formula	symmetry	functional	remark	electron effective mass [electron masses]
La2 Nb1 O8 Ta1	No. 8	DFT (LDA)	-	1.09
Ag1 Ge1 In1 S1 Te3	No. 1	DFT (r2SCAN)	doubtful	0.63
Br6 Cs2 Mn1 Sr1	No. 225	DFT (r2SCAN)	doubtful	1.77
Br2 I4 Li5 Na1	No. 65	DFT (PBEsol)	-	0.31
Ba4SbAs3O14	C2/m	DFT (r2SCAN)	-	0.34
Cl1 H4 Na5	No. 71	DFT (r2SCAN)	-	0.56
Hf1 O6 Pb2 Zr1	No. 146	DFT (PBEsol)	-	0.97
Ag3 C6 Co1 P6	No. 162	MGGAC	doubtful	3.70
Al4 As1 P1 Sb2	No. 121	TASK	doubtful	0.27
Pb6 S2 Se3 Te1	No. 12	DFT (PBEsol)	doubtful: the gap is so narrow that the bands may be inverted	0.12
Be1 Ge2 Mg1 Sb4	No. 82	DFT (r2SCAN)	-	0.18
Fr2K2BrCl3	Pm	DFT (PBEsol)	-	0.37
Cd4 Hg1 Se6 Zn1	No. 8	hybrid DFT (HSE06)	-	0.09
Cd1 Ge2 O4 Zn1	No. 6	DFT (PBEsol)	-	0.57
Cu3 Sc3 Se8 Si1	No. 81	DFT (r2SCAN)	-	0.64
Bi2ScAlO6	R3	DFT (PBEsol)	-	0.55
Na2CdSiSe4	I-42m	PBEsol+D4	doubtful	0.19
Cs1 F6 Ge2 K1	No. 6	DFT (r2SCAN)	doubtful: two programs disagree under PBEsol	2.95
MgBe2HgTe4	P-42m	r²SCAN+D3(BJ)	doubtful	0.15
Cd1 K2 S1 Te3 Th1	No. 6	DFT (PBEsol)	-	0.56
Ba1 Cd2 O2 S2 Sr1	No. 156	r²SCAN+D3(BJ)	-	0.27
Hf1 S3 Se1 Zr1	No. 6	TASK	doubtful	0.68
Cu2GaAlO4	P-6m2	DFT (r2SCAN)	-	0.69
Al3 In3 N1 P5	No. 156	hybrid DFT (HSE06)	-	0.16